DFT results

Compound, Space group, System, Functional, Result
Ag2Au3In, P-6m2, +1.5% shear strain between [11-20] and [0001], WC, DOS within ~0.2 eV of E_F 0.280 states/eV per atom; strain energy 0.368 meV/atom; τ 0.459 GPa
CNbRuZr, P-6m2, -, HISS, DOS within ~0.2 eV of E_F 0.446 states/eV per atom
Co2GeSi2W, P4mm, -, DFT (r2SCAN), DOS within ~0.2 eV of E_F 0.596 states/eV per atom
CdNiPbRh, F-43m, -, DFT (PBEsol), DOS within ~0.2 eV of E_F 0.815 states/eV per atom; average Fermi velocity 4.281 10⁵ m/s
PtS2Se2Ti, C2/m, on the lattice of SnPtS2Se2, DFT (LDA), DOS within ~0.2 eV of E_F 0.424 states/eV per atom
CGe3Si3Ta, Pmm2, -, HLE17, DOS within ~0.2 eV of E_F 0.389 states/eV per atom
TaSi3C4, P3m1, -, hybrid DFT (HSE06), DOS within ~0.2 eV of E_F 0.251 states/eV per atom
Cu3Ir, I4/mmm, -, DFT (LDA), DOS within ~0.2 eV of E_F 0.792 states/eV per atom; average Fermi velocity 2.409 10⁵ m/s
Sn2TiZr5, I4/mmm, -, DFT (r2SCAN), DOS within ~0.2 eV of E_F 1.113 states/eV per atom
HfIrGa, F-43m, on the lattice of HfIrSn, DFT (LDA), DOS within ~0.2 eV of E_F 1.675 states/eV per atom; average Fermi velocity 2.150 10⁵ m/s
AlGaY, P-6m2, on the lattice of YAlSi, DFT (r2SCAN), "DOS within ~0.2 eV of E_F 0.428 states/eV per atom; average Fermi velocity 5.989 10⁵ m/s; unscreened plasma energy averaged over polarisation directions 4.707 eV; intraband plasma energy for polarisation parallel to the basal plane 4.997 eV; bare c-axis plasma frequency ω_p,c 4.067 eV; mean ρ_0 × λ over crystal directions 15.36 10⁻¹⁶ Ω m²"
CHf2Mg, P6_3/mmc, on the lattice of MgTi2C, sX-LDA, DOS within ~0.2 eV of E_F 0.581 states/eV per atom